- SrCa2MgAu4 (R-3m): r2SCAN meta-GGA reflectance at 450 nm 53 %, reflectance at 550 nm 61 %, reflectance at 633 nm 65 %, reflectance at 650 nm 66 %
- silver metavanadate (AgVO3) (R-3, No. 148): r²SCAN shifted to the HSE06 gap energy at which direct absorption first reaches 1 per micrometre 2.78 eV, calculated absorption edge offset above Eg 0.10 eV, energy at which direct absorption first reaches 10 per micrometre 3.06 eV, direct optical absorption coefficient α at λ = 589 nm 0.00 per μm, maximum theoretical PV efficiency for a 0.5-micrometer-thick absorber (direct absorption only) 7.1 %
- MnTaO4 (P2/c, No. 13): r²SCAN with spin–orbit coupling μ_orb of Mn (spins ∥ [1 0 −0.71]) -0.026 Bohr magnetons, Mn orbital moment for magnetization along the b axis -0.023 Bohr magnetons
- Na3Cd2ZrO6 (C2/m): HSE06 hybrid DFT maximum absolute local magnetic moment on O (atomic-sphere integration) 0.19 Bohr magnetons
- TbHSe (P-6m2, No. 187): r2SCAN meta-GGA (remark: 4f levels left out) calculated band gap 2.04 eV
- Hf2V3Rh (R-3m, No. 166): r2SCAN meta-GGA resistivity–mean free path product along the worst axis 24.4 ×10⁻¹⁶ Ω m²
- Cu3MoTe4 (P-43m, No. 215): r²SCAN+rVV10 net magnetization 0.12 Bohr magnetons per atom
- Y2NiTiO6 (P21/c, No. 14): r²SCAN+U shifted to the HSE06 gap refractive index at 17° from [001] at a wavelength of 589 nm 2.15, RI at 589 nm (vibration direction 18° from a) 2.19, refractive index for 589 nm light polarised parallel to the b-axis 2.20